Simulation summary

SiF₂/CoSi₂(110) with mixed Co/Si termination was studied in optB88-vdW//rev-vdW-DF2 (remark: the same calculation in rev-vdW-DF2 missed its lab check on binding energies), where its harmonic free energy of adsorption at 10 Pa (200 °C) equals -0.61 eV, its harmonic free energy of adsorption at 10 Pa (300 °C) equals -0.36 eV and its harmonic free energy of adsorption at 10 Pa (400 °C) equals -0.12 eV.
AlH2(dmap) adsorbed on Al/Ni-terminated NiAl(110) (dmap: 1-dimethylamino-2-propoxide) was studied in RPBE//rev-vdW-DF2 (remark: the same calculation in rev-vdW-DF2 missed its lab check on binding energies), where its harmonic free energy of adsorption at 10 Pa (200 °C) equals 0.50 eV, its harmonic free energy of adsorption at 10 Pa (300 °C) equals 0.79 eV and its harmonic free energy of adsorption at 10 Pa (400 °C) equals 1.07 eV.
Within r²SCAN+rVV10//rev-vdW-DF2, the BHCl₂ adsorbate on Rh(111) (remark: the same calculation in rev-vdW-DF2 missed its lab check on binding energies; the slab's lower magnetic state isn't used) is found to have a harmonic free energy of adsorption at 10 Pa (200 °C) of -0.95 eV, a harmonic free energy of adsorption at 10 Pa (300 °C) of -0.70 eV and a harmonic free energy of adsorption at 10 Pa (400 °C) of -0.45 eV.
SiI₃N(CH₃)₂/MoSi₂(110) (tetragonal phase, Mo/Si-terminated) was studied in rev-vdW-DF2 (remark: this method missed its lab check on binding energies), where its harmonic free energy of adsorption at 10 Pa (200 °C) equals -1.45 eV, its harmonic free energy of adsorption at 10 Pa (300 °C) equals -1.16 eV and its harmonic free energy of adsorption at 10 Pa (400 °C) equals -0.87 eV.